Computed values

Crystal & System & Functional & Fluorine–hydrogen separation in the transition state for the bond that breaks [Å] \\
\hline
beta-Ga$_{2}$O$_{3}$(010) bearing 5.8 terminal OH/nm² and 5.8 bridging OH/nm² & etch step HF(g) → F (on 1 Ga) + H (on 1 O) (HF splitting its H-F bond, starting over Ga and O), 1.37 nm² cell & r2SCAN+rVV10 & 0.95 \\